First-principles data

Q: What does PBEsol give for substitutional gold on the ruthenium site in ScHfRuNi (F-43m) (1/8 substitution)?
A: The mean density of states in a window of roughly ±0.4 eV centred on EF is 0.703 states/eV per atom.

Task: estimate the r2SCAN result for YErNi6Si4 (P6/mmm) (remark: not the ground state).
Answer: mean density of states in a window of roughly ±0.4 eV centred on EF 0.770 states/eV per atom, spin polarization near the Fermi level -28.10 % and largest single-site spin moment (m_max) 2.660 Bohr magnetons

Task: estimate the TM result for ordered Hf2Ge0.5Si0.5 (P4/mcc) (remark: doubtful).
Answer: mean density of states in a window of roughly ±0.4 eV centred on EF 0.415 states/eV per atom

Task: estimate the PBEsol result for BaPbCu2Te4 (Imma).
Answer: mean density of states in a window of roughly ±0.4 eV centred on EF 0.211 states/eV per atom

Q: What does SCAN+rVV10 give for a neutral molybdenum-site vacancy (next to 6 Te) in TaMoSe2Te2 (P3m1) (periodic cell with 36 atoms)?
A: The mean density of states in a window of roughly ±0.4 eV centred on EF is 0.487 states/eV per atom and the spin polarization near the Fermi level is -11.57 %.

Q: What does HSE06 give for substitutional nickel on the cobalt site (6-fold site) in Co2Al5 (P6_3/mmc) (1/8 substitution)?
A: The mean density of states in a window of roughly ±0.4 eV centred on EF is 0.190 states/eV per atom.

Task: estimate the LDA result for Zr substituting for Fe (4-fold site) in Fe3O4 (Fd-3m) (16.7% Zr).
Answer: mean density of states in a window of roughly ±0.4 eV centred on EF 0.561 states/eV per atom, spin polarization near the Fermi level -89.24 %, M_tot per cell 22 Bohr magnetons and largest single-site spin moment (m_max) 3.950 Bohr magnetons

Task: estimate the r2SCAN result for NaRhF6 (Fm-3m) (remark: doubtful: the average over energy may be far from the value at the Fermi level itself, and can even change the other way).
Answer: mean density of states in a window of roughly ±0.4 eV centred on EF 0.512 states/eV per atom

Q: What does HSE06 give for substitutional lithium on the tungsten site in tungsten diarsenide (C2/m) (1/12 substitution)?
A: The mean density of states in a window of roughly ±0.4 eV centred on EF is 0.276 states/eV per atom.

Q: What does PBEsol give for Ta2MoIr3 (Pmc2_1)?
A: The mean density of states in a window of roughly ±0.4 eV centred on EF is 0.631 states/eV per atom and the alloy formation enthalpy from the Pmma parent compounds MoIr and TaIr is -20.41 meV/atom.

Q: What does r²SCAN+SOC give for LaPt2Zn2 (P2/m)?
A: The mean density of states in a window of roughly ±0.4 eV centred on EF is 0.458 states/eV per atom.

Q: What does HSE06 give for MgGa6Al (P4/mmm)?
A: The mean density of states in a window of roughly ±0.4 eV centred on EF is 0.338 states/eV per atom.

Task: estimate the HSE06 result for substitutional lanthanum on the scandium site in Sc2TiSnN (P4/mmm) (1/12 substitution).
Answer: mean density of states in a window of roughly ±0.4 eV centred on EF 0.621 states/eV per atom

Q: What does r²SCAN+SOC give for substitutional zinc on the gallium site in HfCuGaAl (Pmmm) (1/8 substitution)?
A: The mean density of states in a window of roughly ±0.4 eV centred on EF is 0.356 states/eV per atom.

Q: What does r2SCAN give for CoMoP2 (P6_3/mmc)?
A: The mean density of states in a window of roughly ±0.4 eV centred on EF is 0.386 states/eV per atom.

Q: What does r2SCAN give for Cu8In (I4/mmm)?
A: The mean density of states in a window of roughly ±0.4 eV centred on EF is 0.299 states/eV per atom, the GH is 45.14 GPa, the Young's modulus (Voigt–Reuss–Hill average) is 122.6 GPa, the C11 is 225.1 GPa, the C12 is 82.01 GPa and the C13 is 126.9 GPa.

Task: estimate the MS1 result for substitutional barium on the yttrium site in YScSb2 (R-3m) (1/7 substitution).
Answer: mean density of states in a window of roughly ±0.4 eV centred on EF 0.188 states/eV per atom

Task: estimate the OFR2 result for NbV5Fe2 (I4/mmm).
Answer: mean density of states in a window of roughly ±0.4 eV centred on EF 0.789 states/eV per atom

Q: What does r2SCAN give for substitutional sulfur on the selenium site in La2RhSe (R-3m) (1/7 substitution)?
A: The mean density of states in a window of roughly ±0.4 eV centred on EF is 0.526 states/eV per atom.

Task: estimate the r2SCAN result for Y2ScHf3Ir6 (Immm).
Answer: mean density of states in a window of roughly ±0.4 eV centred on EF 0.595 states/eV per atom, GH 38.33 GPa, Young's modulus (Voigt–Reuss–Hill average) 107.3 GPa, alloy formation enthalpy from the I4/mmm parent compounds ScHfIr2 and YHfIr2 4.639 meV/atom, Poisson's ratio from the Hill-averaged bulk and shear moduli 0.400 and longitudinal wave velocity of the polycrystalline aggregate 3.956 km/s

Task: estimate the HSE06 result for a neutral tantalum-site vacancy in Hf2TaNbC4 (R-3m) (periodic cell with 32 atoms) (remark: doubtful: the average over energy may be far from the value at the Fermi level itself, and can even change the other way).
Answer: mean density of states in a window of roughly ±0.4 eV centred on EF 0.206 states/eV per atom

Q: What does r2SCAN give for substitutional indium on the gallium site (12-fold site) in LaRhGa5 (P4/mmm) (1/20 substitution)?
A: The mean density of states in a window of roughly ±0.4 eV centred on EF is 0.323 states/eV per atom.

Q: What does PBEsol give for a neutral Cu vacancy (next to 8 Au and 4 Cu) in Au4Cu3In (C2/m) (32-atom cell) (remark: doubtful: it relaxed to a cell whose proportions differ from the given one's by over 8%)?
A: The mean density of states in a window of roughly ±0.4 eV centred on EF is 0.305 states/eV per atom.

Task: estimate the HSE06 result for a neutral Zn vacancy in Zr2MnZn (P4/mmm) (32-atom cell).
Answer: mean density of states in a window of roughly ±0.4 eV centred on EF 0.593 states/eV per atom

Q: What does HSE03 give for Rh5Ge7 (I4mm)?
A: The mean density of states in a window of roughly ±0.4 eV centred on EF is 0.349 states/eV per atom.

Task: estimate the HSE06 result for Pd2NiAu3Sn6 (C2/m).
Answer: mean density of states in a window of roughly ±0.4 eV centred on EF 0.303 states/eV per atom

Q: What does r²SCAN+SOC give for Sc4RuAg3 (P4/mmm)?
A: The mean density of states in a window of roughly ±0.4 eV centred on EF is 0.711 states/eV per atom.

Q: What does PBEsol give for Ni11SbGe4S16 (I-4m2)?
A: The mean density of states in a window of roughly ±0.4 eV centred on EF is 0.698 states/eV per atom.

Q: What does r²SCAN+SOC give for substitutional vanadium on the niobium site in NbSn5 (Pmma) (1/4 substitution)?
A: The mean density of states in a window of roughly ±0.4 eV centred on EF is 0.471 states/eV per atom.

Q: What does LDA give for substitutional antimony on the arsenic site in YPdAs (P4/nmm) (1/8 substitution)?
A: The mean density of states in a window of roughly ±0.4 eV centred on EF is 0.174 states/eV per atom.

Task: estimate the r2SCAN result for substitutional phosphorus on the boron site in chromium tetraboride (Immm) (1/24 substitution).
Answer: mean density of states in a window of roughly ±0.4 eV centred on EF 0.143 states/eV per atom

Q: What does PBEsol give for substitutional hafnium on the tantalum site in TaMnPd6 (P4/mmm) (1/4 substitution)?
A: The mean density of states in a window of roughly ±0.4 eV centred on EF is 0.516 states/eV per atom, the spin polarization near the Fermi level is 22.14 %, the M_tot per cell is 17.68 Bohr magnetons and the largest single-site spin moment (m_max) is 4.036 Bohr magnetons.